Computed values

At the r2SCAN+rVV10 level, the reaction O-Sn(tBu)(NMe2)2* + NH3 → O-Sn(tBu)(NH2)(NMe2)* + HNMe2 (co-reactant's ligand exchange; following O-H* + Sn(tBu)(NMe2)3 → O-Sn(tBu)(NMe2)2* + HNMe2; the grafted Sn is bonded to one O of the surface) on α-cristobalite SiO2(101) with 4.9 single silanols per nm² (1.63 nm² cell) shows a length of the newly formed Sn–N bond in the product of 2.05 Å and a length of the newly formed H–O bond in the product of 0.99 Å.